Calculated properties

r2SCAN gives Al on V's site paired with one V vacancy in Al3V [I4/mmm] (D022 structure) (remark: not checked against measurements; uses lower magnetic states in which it wasn't relaxed) a migration volume along c of 9.1 Å^3, a Vineyard attempt frequency along c of 700 THz and a modulus of the saddle-point imaginary phonon frequency for c-axis migration of 4.2 THz.
r2SCAN gives interstitial Si in NbSi2 [P6222] (remark: not checked against measurements) a migration volume along c of -1.3 Å^3, a Vineyard attempt frequency along c of 18 THz and a modulus of the saddle-point imaginary phonon frequency for c-axis migration of 3.1 THz.
r2SCAN gives Si on Mo's site paired with one Mo vacancy in Mo3Si [Pm-3n] (remark: not checked against measurements) a volume of migration of 1.8 Å^3, an attempt frequency from Vineyard theory of 4.5 THz and a magnitude of the imaginary frequency at the saddle point of 1.6 THz.
r2SCAN gives Al–vacancy pair on the Ti sublattice in tetragonal Al₃Ti [I4/mmm] (Al3Ti-type structure) (remark: not checked against measurements) a migration volume along c of 5.6 Å^3, a Vineyard attempt frequency along c of 380 THz and a modulus of the saddle-point imaginary phonon frequency for c-axis migration of 3.7 THz.
r2SCAN gives Ni vacancy in Ni5Al3 [Cmmm] (with the a axis shorter than b) (remark: not checked against measurements) a migration volume along c of 3.2 Å^3, a Vineyard attempt frequency along c of 9.8 THz and a modulus of the saddle-point imaginary phonon frequency for c-axis migration of 4.5 THz.
r2SCAN predicts that Co–vacancy pair on the Si sublattice in cubic CoSi [P2₁3] (remark: not checked against measurements; uses lower magnetic states in which it wasn't relaxed) has a volume of migration of 3.3 Å^3, an attempt frequency from Vineyard theory of 6.2 THz and a magnitude of the imaginary frequency at the saddle point of 3.5 THz.
r2SCAN predicts that an Al monovacancy in tetragonal Os₂Al₃ [I4/mmm] (remark: not checked against measurements; uses lower magnetic states in which it wasn't relaxed) has a migration volume in the basal plane of 0.1 Å^3, a Vineyard attempt frequency in the basal plane of 11 THz and an unstable-mode frequency (magnitude) at the saddle point for a jump in the ab plane of 4.8 THz.
r2SCAN gives an Al monovacancy in cubic Mo₃Al [Pm-3n] (remark: not checked against measurements) a volume of migration of 5.9 Å^3, an attempt frequency from Vineyard theory of 1000 THz and a magnitude of the imaginary frequency at the saddle point of 2.9 THz.
r2SCAN predicts that aluminum–hafnium divacancy in tetragonal Al₃Hf [I4/mmm] (Al3Ti-type structure) (remark: not checked against measurements; a lower path may exist) has a migration volume along c of 1.4 Å^3, a Vineyard attempt frequency along c of 65 THz and a modulus of the saddle-point imaginary phonon frequency for c-axis migration of 1.8 THz.
r2SCAN predicts that a Si interstitial in orthorhombic RhSi [Pnma] (remark: not checked against measurements; a lower path may exist) has an activation volume for migration along the a axis of 3.9 Å^3, a Vineyard prefactor for migration along a of 0.75 THz and a modulus of the transition state's imaginary vibrational frequency for the jump along the a axis of 4.5 THz.
r2SCAN predicts that Al vacancy in ZrAl [Cmcm] (remark: not checked against measurements; a lower path may exist; uses lower magnetic states in which it wasn't relaxed) has a ΔV_m (b axis) of 14.2 Å^3, a Vineyard attempt frequency along b of 60 THz and a modulus of the imaginary phonon frequency at the saddle-point configuration, jump along [010] of 4.7 THz.
r2SCAN gives Si–vacancy pair on the Ta sublattice in hexagonal TaSi₂ [P6₂22] (remark: not checked against measurements; a lower path may exist) a migration volume along c of 11.8 Å^3, a Vineyard attempt frequency along c of 14 THz and a modulus of the saddle-point imaginary phonon frequency for c-axis migration of 1.8 THz.
r2SCAN gives a Zr monovacancy in orthorhombic ZrSi₂ [Cmcm] (remark: not checked against measurements; a lower path may exist) a migration volume along c of 12.0 Å^3, a Vineyard attempt frequency along c of 110 THz and a modulus of the saddle-point imaginary phonon frequency for c-axis migration of 3.9 THz.
r2SCAN gives a Ti interstitial in orthorhombic TiSi₂ [Cmcm] (remark: not checked against measurements; its lowest form is Ti on Si's site plus Si interstitial; a lower path may exist; uses lower magnetic states in which it wasn't relaxed) an activation volume for migration along the a axis of 3.7 Å^3, a Vineyard prefactor for migration along a of 19 THz and a modulus of the transition state's imaginary vibrational frequency for the jump along the a axis of 4.4 THz.
r2SCAN predicts that a Si interstitial in orthorhombic ZrSi [Cmcm] (remark: not checked against measurements) has an activation volume for migration along the a axis of 4.4 Å^3, a Vineyard prefactor for migration along a of 5.2 THz and a modulus of the transition state's imaginary vibrational frequency for the jump along the a axis of 2.9 THz.
r2SCAN gives a Hf monovacancy in orthorhombic HfAl [Cmcm] (remark: not checked against measurements; a lower path may exist; uses lower magnetic states in which it wasn't relaxed) a ΔV_m (b axis) of 1.0 Å^3, a Vineyard attempt frequency along b of 29 THz and a modulus of the imaginary phonon frequency at the saddle-point configuration, jump along [010] of 2.8 THz.
r2SCAN predicts that Ta on Al's site paired with one Al vacancy in Al3Ta [I4/mmm] (D022 structure) (remark: not checked against measurements) has a migration volume along c of 1.6 Å^3, a Vineyard attempt frequency along c of 12 THz and a modulus of the saddle-point imaginary phonon frequency for c-axis migration of 2.4 THz.
r2SCAN gives Mo–vacancy pair on the Al sublattice in rhombohedral Al₅Mo [R-3c] (remark: not checked against measurements) a migration volume in the basal plane of 1.6 Å^3, a Vineyard attempt frequency in the basal plane of 22 THz and an unstable-mode frequency (magnitude) at the saddle point for a jump in the ab plane of 3.2 THz.
r2SCAN gives Mo–vacancy pair on the Si sublattice in tetragonal Mo₅Si₃ [I4/mcm] (remark: not checked against measurements) a migration volume along c of 7.9 Å^3, a Vineyard attempt frequency along c of 2.3 THz and a modulus of the saddle-point imaginary phonon frequency for c-axis migration of 6.9 THz.
r2SCAN gives Sc–vacancy pair on the Al sublattice in cubic ScAl [Pm-3m] (remark: not checked against measurements; uses lower magnetic states in which it wasn't relaxed) a volume of migration of 4.8 Å^3, an attempt frequency from Vineyard theory of 63 THz and a magnitude of the imaginary frequency at the saddle point of 2.3 THz.
r2SCAN predicts that a Si monovacancy in orthorhombic CaSi [Cmcm] (remark: not checked against measurements; uses lower magnetic states in which it wasn't relaxed) has a migration volume along c of -4.1 Å^3, a Vineyard attempt frequency along c of 11 THz and a modulus of the saddle-point imaginary phonon frequency for c-axis migration of 4.8 THz.
r2SCAN gives Ru–vacancy pair on the Si sublattice in orthorhombic Ru₂Si [Pnma] (remark: not checked against measurements; its lowest form is Ru vacancy plus 2 × Ru on Si's site; a lower path may exist) a ΔV_m (b axis) of 5.5 Å^3, a Vineyard attempt frequency along b of 220 THz and a modulus of the imaginary phonon frequency at the saddle-point configuration, jump along [010] of 6.0 THz.
r2SCAN gives a Si interstitial in orthorhombic TiSi [Pnma] (remark: not checked against measurements) a migration volume along c of 5.2 Å^3, a Vineyard attempt frequency along c of 15 THz and a modulus of the saddle-point imaginary phonon frequency for c-axis migration of 3.9 THz.
r2SCAN predicts that an Y interstitial in orthorhombic YSi [Cmcm] (remark: not checked against measurements) has a migration volume along c of 8.3 Å^3, a Vineyard attempt frequency along c of 9.3 THz and a modulus of the saddle-point imaginary phonon frequency for c-axis migration of 2.0 THz.
r2SCAN predicts that Si–vacancy pair on the Rh sublattice in orthorhombic Rh₂Si [Pnma] (remark: not checked against measurements) has an activation volume for migration along the a axis of 0.9 Å^3, a Vineyard prefactor for migration along a of 79 THz and a modulus of the transition state's imaginary vibrational frequency for the jump along the a axis of 2.9 THz.
r2SCAN predicts that lutetium–silicon divacancy in orthorhombic LuSi [Cmcm] (remark: not checked against measurements; a lower path may exist) has an activation volume for migration along the a axis of -2.3 Å^3, a Vineyard prefactor for migration along a of 200 THz and a modulus of the transition state's imaginary vibrational frequency for the jump along the a axis of 2.9 THz.
r2SCAN predicts that interstitial Ni in Ni2Al3 [P-3m1] (remark: not checked against measurements) has a migration volume in the basal plane of 4.7 Å^3, a Vineyard attempt frequency in the basal plane of 9.6 THz and an unstable-mode frequency (magnitude) at the saddle point for a jump in the ab plane of 3.3 THz.
r2SCAN predicts that Si–vacancy pair on the Hf sublattice in orthorhombic HfSi₂ [Cmcm] (remark: not checked against measurements; a lower path may exist) has an activation volume for migration along the a axis of 11.6 Å^3, a Vineyard prefactor for migration along a of 4.3 THz and a modulus of the transition state's imaginary vibrational frequency for the jump along the a axis of 0.8 THz.
r2SCAN gives aluminum–niobium divacancy in tetragonal Al₃Nb [I4/mmm] (Al3Ti-type structure) (remark: not checked against measurements; a lower path may exist; uses lower magnetic states in which it wasn't relaxed) a migration volume along c of 2.6 Å^3, a Vineyard attempt frequency along c of 160 THz and a modulus of the saddle-point imaginary phonon frequency for c-axis migration of 2.3 THz.
r2SCAN predicts that an Al interstitial in hexagonal Zr₄Al₃ [P6/mmm] (remark: not checked against measurements; a lower path may exist) has a migration volume in the basal plane of 0.5 Å^3, a Vineyard attempt frequency in the basal plane of 4.9 THz and an unstable-mode frequency (magnitude) at the saddle point for a jump in the ab plane of 2.1 THz.
r2SCAN predicts that Ta–vacancy pair on the Si sublattice in tetragonal Ta₂Si [I4/mcm] (remark: not checked against measurements) has a migration volume along c of 4.7 Å^3, a Vineyard attempt frequency along c of 53 THz and a modulus of the saddle-point imaginary phonon frequency for c-axis migration of 5.6 THz.